At the HISS level, interstitial B (B_i) in c-BN (net spin 0 μB at charge +1 and 1 μB at charge 0, in a metastable form at charge 0) (remark: such values missed their lab check) shows a PL FWHM (0 K, electron capture, initial charge +1) of 0.47 eV and a photoluminescence linewidth at 0 K for recombination of a valence-band hole with the defect in charge state 0 of 0.75 eV. According to HISS, a Zn monovacancy next to H in an interstitial position (V_Zn–H_i) in wurtzite ZnO in P6_3mc, hexagonal (net spin 1 μB at charge 0 and 0 μB at charge -1) (remark: such values missed their lab check) has a PL FWHM (0 K, electron capture, initial charge 0) of 0.48 eV. At the DFT (r2SCAN) level, substitutional Ca on the Sn site (Ca_Sn) in tetragonal rutile SnO2 (net spin 1 μB at charge -1 and 0 μB at charge -2) (remark: such values missed their lab check) shows a PL FWHM (0 K, electron capture, initial charge -1) of 0.37 eV. According to HISS, F on C's site next to a vacancy of C in 4H-SiC in P63mc (on the quasi-cubic site of C and the quasi-cubic site of C, net spin 0 μB at charge +3 and 1 μB at charge +2, in a metastable form at charge +3) (remark: such values missed their lab check) has a PL FWHM (0 K, electron capture, initial charge +3) of 0.42 eV and a photoluminescence linewidth at 0 K for recombination of a valence-band hole with the defect in charge state +2 of 0.42 eV. At the hybrid DFT (HSE06) level, substitutional Li on the Zn site next to substitutional N on the O site (Li_Zn–N_O) in InGaZnO4 in P2/m, monoclinic (with its cations ordered, on the O site with 2 Ga + 2 Zn neighbours at a mean 2.03 Å, net spin 1 μB at charge -1 and 0 μB at charge -2) (remark: the pair isn't bound at some charges; such values missed their lab check) shows a photoluminescence linewidth at 0 K for recombination of a valence-band hole with the defect in charge state -2 of 0.46 eV. At the DFT (r2SCAN) level, substitutional Au on the Zn site (Au_Zn) in zinc-blende ZnS in F-43m, cubic (net spin 1 μB at charge 0 and 0 μB at charge -1) (remark: such values missed their lab check) shows a PL FWHM (0 K, electron capture, initial charge 0) of 0.16 eV and a photoluminescence linewidth at 0 K for recombination of a valence-band hole with the defect in charge state -1 of 0.15 eV. At the DFT (r2SCAN) level, Ge on Al's site next to a vacancy of N in wurtzite AlN in P63mc (net spin 1 μB at charge -1 and 0 μB at charge -2, in a metastable form at charge -1) (remark: one charge is never the lowest (negative U); such values missed their lab check) shows a photoluminescence linewidth at 0 K for recombination of a valence-band hole with the defect in charge state -2 of 0.46 eV. According to DD-r2SCAN, substitutional Hf on the Si site next to a N monovacancy (Hf_Si–V_N) in β-Si3N4 (on the N site with 3 Si neighbours at a mean 1.74 Å, net spin 0 μB at charge -1 and 1 μB at charge -2, in a metastable form at charge -1) (remark: such values missed their lab check) has a PL FWHM (0 K, electron capture, initial charge -1) of 0.50 eV and a photoluminescence linewidth at 0 K for recombination of a valence-band hole with the defect in charge state -2 of 0.51 eV. At the DD-r2SCAN level, Ca on Ga's site next to P on N's site in wurtzite GaN in P63mc (net spin 1 μB at charge 0 and 0 μB at charge -1) (remark: the pair isn't bound at some charges; such values missed their lab check) shows a PL FWHM (0 K, electron capture, initial charge 0) of 0.38 eV and a photoluminescence linewidth at 0 K for recombination of a valence-band hole with the defect in charge state -1 of 0.35 eV. At the hybrid DFT (HSE06) level, Ta on Hf's site next to interstitial H in HfZrO4 in Pc (net spin 0 μB at charge +2 and 1 μB at charge +1) (remark: one charge is never the lowest (negative U); the pair isn't bound at some charges; the host also self-traps holes; such values missed their lab check) shows a photoluminescence linewidth at 0 K for recombination of a valence-band hole with the defect in charge state +1 of 0.55 eV. According to HISS, Zn on Si's site next to interstitial Si in diamond cubic Si in Fd-3m (net spin 0 μB at charge +2 and 1 μB at charge +1) (remark: it has rearranged away from the named sites; such values missed their lab check) has a PL FWHM (0 K, electron capture, initial charge +2) of 0.05 eV and a photoluminescence linewidth at 0 K for recombination of a valence-band hole with the defect in charge state +1 of 0.05 eV. According to DD-r2SCAN, substitutional C on the O site (C_O) in bixbyite In2O3 in Ia-3, cubic (net spin 1 μB at charge +5 and 0 μB at charge +4, in a metastable form at charge +4) (remark: it has rearranged away from the named sites; one charge is never the lowest (negative U); the same atoms are lower as another defect; an unsure charge correction; the host also self-traps holes; such values missed their lab check) has a photoluminescence linewidth at 0 K for recombination of a valence-band hole with the defect in charge state +4 of 0.41 eV. At the DFT (r2SCAN) level, substitutional Si on the Hf site next to substitutional W on the Hf site (Si_Hf–W_Hf) in baddeleyite-type HfO2 (net spin 0 μB at charge +2 and 1 μB at charge +1) (remark: the host also self-traps holes; such values missed their lab check) shows a photoluminescence linewidth at 0 K for recombination of a valence-band hole with the defect in charge state +1 of 0.51 eV. At the HISS level, substitutional Nb on the Ga site (Nb_Ga) in zinc-blende GaP (net spin 2 μB at charge 0 and 1 μB at charge -1) (remark: the spin is unsure; such values missed their lab check) shows a photoluminescence linewidth at 0 K for recombination of a valence-band hole with the defect in charge state -1 of 0.12 eV. At the HISS level, substitutional vanadium on the La site in A-type La2O3 (net spin 3 μB at charge -1 and 4 μB at charge -2, in a metastable form at charge -1) (remark: it has rearranged away from the named sites; the host also self-traps holes; such values missed their lab check) shows a photoluminescence linewidth at 0 K for recombination of a valence-band hole with the defect in charge state -2 of 0.52 eV. According to DD-r2SCAN, substitutional S on the O site next to an O monovacancy (S_O–V_O) in β-Ga2O3 in C2/m, monoclinic (on the O site with 3 Ga neighbours at a mean 1.91 Å and the O site with 3 Ga neighbours at a mean 1.91 Å, net spin 1 μB at charge +1 and 0 μB at charge 0, in a metastable form at charge 0) (remark: one charge is never the lowest (negative U); one vibration describes it poorly; the host also self-traps holes; such values missed their lab check) has a photoluminescence linewidth at 0 K for recombination of a valence-band hole with the defect in charge state 0 of 0.51 eV. At the HISS level, substitutional Bi on the Ti site (Bi_Ti) in anatase TiO2 in I4_1/amd, tetragonal (net spin 0 μB at charge +1 and 1 μB at charge 0) (remark: one charge is never the lowest (negative U); the host also self-traps holes; such values missed their lab check) shows a photoluminescence linewidth at 0 K for recombination of a valence-band hole with the defect in charge state 0 of 0.65 eV. At the DD-r2SCAN level, W on a lattice site (W_Ge) in α-Ge (net spin 2 μB at charge 0 and 1 μB at charge -1) (remark: the spin is unsure; such values missed their lab check) shows a photoluminescence linewidth at 0 K for recombination of a valence-band hole with the defect in charge state -1 of 0.08 eV. At the DD-r2SCAN level, substitutional Cr on the Si site (Cr_Si) in Si2N2O in Cmc2_1, orthorhombic (net spin 1 μB at charge +1 and 2 μB at charge 0) (remark: such values missed their lab check) shows a PL FWHM (0 K, electron capture, initial charge +1) of 0.65 eV. At the HISS level, substitutional Pb on the Al site (Pb_Al) in alpha-Al2O3 in R-3c, rhombohedral (net spin 0 μB at charge +1 and 1 μB at charge 0) (remark: such values missed their lab check) shows a PL FWHM (0 K, electron capture, initial charge +1) of 0.72 eV and a photoluminescence linewidth at 0 K for recombination of a valence-band hole with the defect in charge state 0 of 0.67 eV. According to hybrid DFT (HSE06), substitutional Se on the O site (Se_O) in monoclinic ZrO2 in P2_1/c, monoclinic (on the O site with 3 Zr neighbours at a mean 2.09 Å, net spin 1 μB at charge +1 and 0 μB at charge 0) (remark: it has rearranged away from the named sites; one charge is never the lowest (negative U); such values missed their lab check) has a PL FWHM (0 K, electron capture, initial charge +1) of 0.55 eV. According to DD-r2SCAN, substitutional Al on the Si site next to substitutional As on the Si site (Al_Si–As_Si) in low quartz (SiO2) (net spin 0 μB at charge 0 and 1 μB at charge -1) (remark: one charge is never the lowest (negative U); such values missed their lab check) has a photoluminescence linewidth at 0 K for recombination of a valence-band hole with the defect in charge state -1 of 0.77 eV. According to HISS, Fe on Al's site in rhombohedral LaAlO3 in R-3c (net spin 5 μB at charge 0 and 4 μB at charge -1) (remark: such values missed their lab check) has a PL FWHM (0 K, electron capture, initial charge 0) of 0.56 eV and a photoluminescence linewidth at 0 K for recombination of a valence-band hole with the defect in charge state -1 of 0.56 eV. At the DFT (r2SCAN) level, Ag on a lattice site (Ag_C) in diamond (C) (net spin 3 μB at charge 0 and 2 μB at charge -1) (remark: the spin is unsure; such values missed their lab check) shows a photoluminescence linewidth at 0 K for recombination of a valence-band hole with the defect in charge state -1 of 0.17 eV.